Calculated properties

[HSE06 with spin–orbit coupling] 8H-ZnS, holes: absolute Seebeck coefficient S(T = 600 K) at doping level N = 1e+18 cm⁻³ = 660 μV K⁻¹, absolute Seebeck coefficient S(T = 600 K) at doping level N = 1e+19 cm⁻³ = 463 μV K⁻¹, absolute Seebeck coefficient S(T = 600 K) at doping level N = 1e+20 cm⁻³ = 272 μV K⁻¹
[r2SCAN+U] ZnNiP4O12 (C2/c, monoclinic), at T = 300 K: lattice thermal conductivity along the a axis = 2.1 W/mK, κ_L,b = 2.7 W/mK, c-axis phonon thermal conductivity k_ph = 2.1 W/mK
[r2SCAN with spin–orbit coupling] GeSiS3 (P21/c, monoclinic), electrons: absolute Seebeck coefficient S(T = 600 K) at doping level N = 1e+21 cm⁻³ = -41 μV K⁻¹
[r²SCAN] Cr-Ni-Rh compound Cr3Ni4Rh4 (Immm, orthorhombic): mean Bader effective charge Q_B of Cr = 0.87 e, mean Bader effective charge Q_B of Ni = -0.06 e, mean Bader effective charge Q_B of Rh = -0.59 e
[r²SCAN] La-Mg-Ga compound La5Mg4Ga4 (I4/m, tetragonal): magnesium electric field gradient (V_zz) = 0.96 ×10²¹ V/m², electric field gradient asymmetry η at the magnesium nucleus = 0.18, absolute value of the nuclear quadrupole coupling constant of magnesium = 4.63 MHz, highest NQR transition frequency for Mg = 1.38 MHz, gallium electric field gradient (V_zz) = 3.98 ×10²¹ V/m², electric field gradient asymmetry η at the gallium nucleus = 0.60
[r²SCAN] 6H-SiC(0001) with a LaPd5 overlayer: interfacial energy γ = 0.79 J m-2
[r2SCAN with HSE06 band edges] lutetium zirconium oxide (Lu2ZrO5) (Cmcm, orthorhombic), Nb_Zr: (+1/0) thermodynamic transition level above the valence band edge = 4.22 eV, (+1/0) thermodynamic transition level below the conduction band edge = 1.58 eV, (0/−1) thermodynamic transition level above the valence band edge = 4.97 eV, (0/−1) thermodynamic transition level below the conduction band edge = 0.83 eV, (−1/−2) thermodynamic transition level above the valence band edge = 5.62 eV, (−1/−2) thermodynamic transition level below the conduction band edge = 0.18 eV
[HSE06 with spin–orbit coupling] BaCaTe2 (R-3m): Seebeck coefficient S (undoped, DOS scattering, 900 K) = -71 μV K⁻¹
[r2SCAN+rVV10] Pnma Pt2Ge3(100)/P63mc AlN(10-10) interface (remark: this method failed a lab check: work of separation): work of separation (WoS) = 1.55 J m-2
[HSE06 with spin–orbit coupling] ZnRe2O8 (P-3m1), holes: absolute Seebeck coefficient S(T = 300 K) at doping level N = 1e+18 cm⁻³ = 760 μV K⁻¹, absolute Seebeck coefficient S(T = 300 K) at doping level N = 1e+19 cm⁻³ = 562 μV K⁻¹, absolute Seebeck coefficient S(T = 300 K) at doping level N = 1e+20 cm⁻³ = 364 μV K⁻¹, absolute Seebeck coefficient S(T = 300 K) at doping level N = 1e+21 cm⁻³ = 173 μV K⁻¹
[r2SCAN+rVV10] Ce2GeBr2 (R-3m, rhombohedral): V/N = 32.3 Å³ per atom
[r²SCAN] La2ScZrPt2 (Ibam): lanthanum electric field gradient (V_zz) = 2.07 ×10²¹ V/m², electric field gradient asymmetry η at the lanthanum nucleus = 0.11, absolute value of the nuclear quadrupole coupling constant of lanthanum = 10.3 MHz, highest NQR transition frequency for La = 2.20 MHz